Calculated properties

When O8TaTi2V in Pmmm (in the TaTi2NbO8 lattice) is calculated with DFT (PBEsol), the density of states within about 0.4 eV of the Fermi level is 0.437 states/eV per atom, the spin polarisation near the Fermi level is 60.71 % and the largest spin moment on one atom is 1.340 μB.
When Hg2Se3Zn in C2 is calculated with PET-OMat-S (machine-learned potential), the shear modulus (Hill average) is 8.50 GPa, the Young's modulus (Hill average) is 21.20 GPa, the Poisson's ratio (Hill average) is 0.246, the longitudinal speed of sound in a polycrystal is 1.880 km/s, the transverse speed of sound in a polycrystal is 1.091 km/s and the elastic Debye temperature is 119.8 K.